| crystal | symmetry | theory | result |
|---|---|---|---|
| tetragonal ScPt₆Sn | P4/mmm, tetragonal | DFT-r2SCAN | colour CIELAB (L*) 80; colour CIELAB (a*) 2; colour CIELAB (b*) -6; colour CIELAB (C*) 7 |
| rhombohedral Sc₃Cu₂Ga₇ | R-3m, rhombohedral | DFT-r2SCAN | interband ε2 (0.5 eV) 42; interband ε2 (0.75 eV) 26; interband ε2 (1 eV) 25; interband ε2 (1.25 eV) 30; interband ε2 (1.5 eV) 30; interband ε2 (2 eV) 33 |
| monoclinic CsNaPaS₃ | P2₁/m, monoclinic | r2SCAN+rVV10 | quadrupole coupling size (Na) 2.44 MHz; highest NQR line (Na) 1.32 MHz |
| tetragonal Hf₃GeO₈ | I-42m, tetragonal | DFT-r2SCAN | mean Bader charge (Hf) 2.75 e; mean Bader charge (Ge) 2.50 e; mean Bader charge (O) -1.34 e |
| triclinic C₁₈H₁₅BrF₃NO | P1, triclinic | r2SCAN+rVV10 | mean Bader basin volume (C) 9.8 Å³; mean Bader basin volume (H) 6.3 Å³; mean Bader basin volume (O) 18.7 Å³; mean Bader basin volume (N) 13.5 Å³; mean Bader basin volume (Br) 37.0 Å³; mean Bader basin volume (F) 15.3 Å³ |
| Na2CrPuSe4 | P2/m | DFT-r2SCAN | formation energy -1.39 eV/atom |
| monoclinic Y₆PS₅ | C2/m, monoclinic | DFT-r2SCAN | bulk modulus 95 GPa |
| cubic Cu₃MnSe₄ | P-43m, cubic | DFT-r2SCAN | site moments (Cu) -0.17 μB; site moments (Mn) 3.04 μB; site moments (Se) -0.12 μB |